According to DFT-HSE06, cubic YCsRb₂F₆ [Fm3̄m] (remark: doubtful: two programs disagree under PBEsol) has a median energy of the optical transitions of 16.23 eV. At the LC-ωPBE level, Cu2SiSe3 [Cc] shows a median energy of the optical transitions of 10.41 eV. According to HSE06+BSE, orthorhombic ordered Sc₀.₂₅Ga₀.₅In₀.₂₅N [Pmm2] has a median energy of the optical transitions of 5.910 eV. According to DFT-PBEsol, orthorhombic Sc₄P₂SbAsO₁₆ [Immm] (uniaxially strained by +2.4% along [010], zero transverse strain) has a median energy of the optical transitions of 8.124 eV, an energy relative to the unstrained cell of 5.465 meV/atom and a uniaxial stress, positive in tension of 7.233 GPa. According to DFT-r2SCAN, zircon-type ScVO4 [I41/amd] has a median energy of the optical transitions of 6.850 eV. According to DFT-r2SCAN, rhombohedral CaHfS₃ (calcium hafnium sulfide) [R3̄] has a median energy of the optical transitions of 5.802 eV. According to MS1, orthorhombic N (nitrogen) [C222₁] (pressure: 2 GPa) has a median energy of the optical transitions of 11.76 eV. At the DFT-r2SCAN level, monoclinic TiCaP₂O₈ [C2/m] shows a median energy of the optical transitions of 9.445 eV.